Simulation summary

| Formula | Case | Functional | Remark | Lower limit of log10 of the uptake rate on oxidized Cu over that on SiO2 at 150 °C | Upper bound of the log10 uptake-rate ratio of oxidised Cu to SiO2 at 150 °C |
|---|---|---|---|---|---|
| Cu2O(100) with 5.6 bridging OH per nm² (a model of copper's native oxide) versus amorphous SiO2 with 4.1 OH per nm² | initial uptake of (2,4-dimethylpentadienyl)(ethylcyclopentadienyl)ruthenium with no inhibitor, precursor at 10 Pa | transition-state theory on rev-vdW-DF2//r2SCAN+rVV10 (no better than guessing on published processes) | this method missed its lab check on sticking probabilities; first steps on ideal surfaces, not a film's selectivity; one patch of a glass that a learned potential made; the limits are for a further step that takes 1 s or no time; the slab has a lower form; this approach missed its lab check on selectivity; uptake on SiO2 is rough; uptake on oxidised Cu may be too low | -10.4 | -1.0 |